{"formula": "initially bare TiN(100), after replacing 8.4 N per nm² by 3 F each", "case": "0.71 nm² cell", "xc": "r²SCAN+rVV10", "remark": "a rebuilt layer, which a real surface needn't reach; from a provisional projection", "back-bond strength as mean ICOHP before modification, Ti–N bonds that stay intact at surface Ti bonding to 1 added F [eV]": -3.11, "mean ICOHP of remaining titanium–nitrogen back bonds after the modification at surface Ti attached to 1 added F [eV]": -3.40}
{"formula": "β-phase Si₃N₄(0001) surface carrying 6.0 fluorine atoms and 6.0 NH groups per nm² on which 4.0 nitrogen atoms per nm² have then been exchanged for 3 F apiece", "case": "periodic surface cell, 1.50 nm² in area", "xc": "r²SCAN+rVV10", "remark": "a rebuilt layer, which a real surface needn't reach; from a provisional projection", "back-bond strength as mean ICOHP before modification, Si–N bonds that stay intact at surface Si bonding to 1 added F [eV]": -8.16, "mean ICOHP of remaining silicon–nitrogen back bonds after the modification at surface Si attached to 1 added F [eV]": -8.41}
{"formula": "AlN(10-10), with one OH on each top Al and one H on each top N, after adsorbing 8.6 HCl per nm²", "case": "periodic surface cell, 0.93 nm² in area", "xc": "r²SCAN+rVV10", "remark": "a rebuilt layer, which a real surface needn't reach; from a provisional projection; the starting surface has a lower form", "back-bond strength as mean ICOHP before modification, Al–N bonds that stay intact at surface Al bonding to 1 added Cl [eV]": -5.43, "mean ICOHP of remaining aluminum–nitrogen back bonds after the modification at surface Al attached to 1 added Cl [eV]": -5.42}
{"formula": "initially bare cubic TaN(100), after replacing 7.8 N per nm² by O", "case": "periodic surface cell, 0.77 nm² in area", "xc": "r²SCAN+rVV10", "remark": "a rebuilt layer, which a real surface needn't reach; from a provisional projection; the starting surface has a lower form", "back-bond strength as mean ICOHP before modification, Ta–N bonds that stay intact at surface Ta bonding to 1 added O [eV]": -3.91, "mean ICOHP of remaining tantalum–nitrogen back bonds after the modification at surface Ta attached to 1 added O [eV]": -4.52}